DFT results

Q: What does r²SCAN give for Y2LiSn in P4/mmm?
A: The lowest ω_opt(Γ) (< 0 if imaginary) is 86.88 cm^-1.

Task: estimate the CAM-B3LYP result for stannic oxide in Pbca (remark: doubtful: this method may have relaxed the cell to another structure than the given one).
Answer: lowest ω_opt(Γ) (< 0 if imaginary) 79.92 cm^-1

Q: What does GGA-PBEsol give for TiSi3C4 in P3m1 (pressurized to 2.5 GPa)?
A: The lowest ω_opt(Γ) (< 0 if imaginary) is 104.0 cm^-1, the average lattice thermal conductivity at 300 K is 128.4 W/m·K, the κL (⊥ c, 300 K) is 167.9 W/m·K, the c-axis lattice thermal conductivity at 300 K is 49.33 W/m·K and the directionally averaged lattice thermal conductivity at 300 K without isotope scattering is 145.0 W/m·K.

Q: What does r²SCAN give for NiPdIn4 in P4/mmm?
A: The lowest ω_opt(Γ) (< 0 if imaginary) is 80.36 cm^-1.